Computed values

According to PBEsol ΔSCF on HSE06 geometries, an O atom (bonded to 3 Al at 1.73 to 1.94 Å; 3.7 Å from the defect's centre; 3.7 Å into the amorphous Al2O3 from the interface) at interstitial H (charge -1; 4.7 Å into the amorphous Al2O3 from the interface) in a stack of amorphous HfO2 on amorphous Al2O3 (remark: atoms' shifts narrowly missed their lab check; one small model of the interface) has a final-state (screening) part of the O 1s shift (relative to the same atom without the defect) of -0.04 eV.